Calculated properties

optB86b-vdW on r2SCAN geometries run on NbAl3 in I4/mmm, Mo on Nb's site, rich limits set by the pure elements or spontaneous vacancies, ignoring other compounds (remark: not checked against measurements) finished: solution energy (Nb-rich, Mo from bulk Mo) = 0.45 eV, solution energy (Al-rich, Mo from bulk Mo) = -1.22 eV
PBEsol ΔSCF on r2SCAN+rVV10 geometries run on bare (111)-oriented aluminum surface, F atom (bonded to 2 Al of the surface) of reacted NF3 (split into N (on Al) and 3 × F (on Al)), adsorbed at a surface density of 0.91 × 10¹⁴ per cm² (remark: its lab check passed, but had no case like this; other products may be lower) finished: core-level F 1s binding energy (from the Fermi level, calibrated to one measured line) = 686.01 eV